We ran DFT (r2SCAN) on the Ti-P pair (Ti on Ru's site and P on Ru's site) in Ru [P63/mmc] (96-site supercell, 2.78 Å apart, on lattice sites 2.65 Å apart, sharing 2 host neighbours) (remark: this method missed its lab check on indium's pairs in Cu and Ag; the interaction reaches far, so further shells and periodic images may matter) and found that its binding energy (positive for attraction) is 0.224 eV. We ran ωB97X-D3(BJ) on the homogeneous gas-phase protolytic reaction between SiF(OCH3)3 and HF producing SiF2(OCH3)2 and CH3OH and found that its Si–O interatomic distance for the bond that reacts in the first reactant is 1.62 Å, its MBO of the reacting Si–O bond in reactant 1 is 1.24, its Hirshfeld charge of Si in the first reactant is 0.57 e, its r(H-F) for the reacting bond of reactant 2 is 0.93 Å and its Mayer bond index for the H-F bond that reacts in the second reactant is 0.97. We ran r2SCAN+rVV10 on one Ne atom in amorphous MgAl2O4 (at one cell's lowest site, centred 2.49 Å from the nearest atom of the undisturbed glass, closest contact Ne to Mg 2.50 Å, at rest) (remark: a learned potential made the glass) and found that its ω_harm of the guest (highest mode, fixed host) is 200 cm⁻¹, its 2nd highest harmonic vibrational wavenumber of the guest in the rigid glass is 120 cm⁻¹ and its ω_harm of the guest (3rd highest mode, fixed host) is 110 cm⁻¹. When a neutral S atom on Si's site in (111) face of silicon capped with hydrogen atoms (1.15 nm² cell) is calculated with r2SCAN+rVV10 (remark: the dopant has lost some of that site's bonds), the average S–host bond length in the topmost atomic layer is 2.30 Å and the mean S–host nearest-neighbor distance in the fourth atomic layer is 2.33 Å.